DFT results

Calculations on Rb2LiTiCl6 in P-3m1 with HSE06 (remark: doubtful) yield a computed largest gap near E_F of 2.565 eV.